DFT results

crystal; symmetry; system; method; remark; result
surface-hydroxylated m-HfO2(-111) (2.3 OH_t and 2.3 OH_br per nm²); -; "surface O atom (bonded to 2 H and Hf; donating an H bond to O; 0.4 Å above the adsorbate-free surface's top heavy atom) beside reacted acetic acid (split into C2H3O2 (on Hf) and H (on O)), adsorbate coverage of 0.76 per nm²"; r²SCAN on r²SCAN+rVV10 geometries; other products may be lower; "initial-state Bader charge of O (no core hole) -1.33 e; final-state partial charge on O from Bader analysis, including the charge of the core hole -0.98 e"
W (110), bare; -; "reaction [C2H6N]* + HfI4 → I* + [C2H6N]HfI3 at a full inhibitor layer of bis(dimethylamino)dimethylsilane (bound by SiMe2(NMe2)2 → SiC4H12N* + C2H6N*; 1.3 per nm²), 1.48 nm² periodic slab, gas held at 10 Pa"; transition-state theory on optB88-vdW//r²SCAN+rVV10; "not checked against measurements; with estimated vibrations"; "E_a for desorption of the gaseous product (Arrhenius, 250 °C) 0.84 eV; log10 of the rate coefficient for desorption of the gaseous product in s⁻¹ at 250 °C 11.1"
bare (110)-oriented molybdenum surface; -; O atom (bonded to C, and to Mo of the surface) of intact adsorbed Mo(CO)6, adsorbate coverage of 0.89 per nm²; r²SCAN ΔSCF on r²SCAN+rVV10 geometries; "not checked against measurements; partly dissociated, with a bond stretched by over 18%"; "O 1s binding energy plus the adsorbate-free surface's work function, minus the 1s binding energy of O bonded to C in gaseous hexacarbonylmolybdenum -4.12 eV; initial-state part of the O 1s shift (relative to O bonded to C in gaseous hexacarbonylmolybdenum, after adding the adsorbate-free surface's work function) -1.13 eV; final-state (screening) part of the O 1s shift (relative to O bonded to C in gaseous hexacarbonylmolybdenum, after adding the adsorbate-free surface's work function) -2.99 eV"
low-density amorphous structure of InGaZnO4 at 5.53 grams per cubic centimetre; -; O atom (bonded to 2 In and 1 Ga at 1.83 to 2.19 Å), defect-free, melt-quenched sample 5; LAK on r²SCAN geometries; "such values missed their lab check; a learned potential made the glass"; ¹⁷O QCC (C_Q) 4.89 MHz
a-SiO2 slab with 4.1 surface OH per nm²; -; "reaction O-H* + HfCp2Cl2 → O-Hf(C5H5)2Cl* + HCl (HfCp2Cl2 = dichlorobis(cyclopentadienyl)hafnium) at a full inhibitor layer of (dimethylamino)trimethylsilane (bound by SiMe3(NMe2) + H* → SiC3H9* + C2H7N; 2.8 per nm²), less one molecule per cell,, 1.45 nm² periodic slab, gas held at 10 Pa"; transition-state theory on rev-vdW-DF2//r²SCAN+rVV10; "not checked against measurements; one patch of a glass that a learned potential made; the slab has a lower form; with estimated vibrations"; "log10 of net reaction events per site per second at 150 °C, disregarding competing reactions -11.2; log10 of net reaction events per site per second at 250 °C, disregarding competing reactions -9.5; log10 of net reaction events per site per second at 350 °C, disregarding competing reactions -8.2"
N_O in amorphous In-Ga-Zn-O (In:Ga:Zn = 2:1:3); -; former O site (originally 3 × In at 2.10/2.10/2.26 Å, 1 × Zn at 2.17 Å); HISS; "a learned potential made the glass; not checked against measurements, and a related check on crystals missed; a single hole may be bound too weakly; one site in one model"; "donor ionization energy (+/0) 0.98 eV; charge-state transition level (0/−) under the CBM 0.72 eV; charge-state transition level (+/0) referenced to the VBM 2.21 eV; acceptor ionization energy (0/−) 2.47 eV"
PhEt-covered ruthenium (0001) surface; -; 1.59 nm² cell, PhEt: ethylbenzene; rev-vdW-DF2; -; "eΦ at an adsorbate coverage of 2.5 per nm² 3.46 eV; Bader net charge per adsorbed species (mean) at 2.5/nm² -0.55 e"
CoSi2; Fm-3m, No. 225; W_i defect; RPBE + defect scattering theory; not checked against measurements; dilute-limit defect resistivity per at.% 13.4 μΩ cm per at.%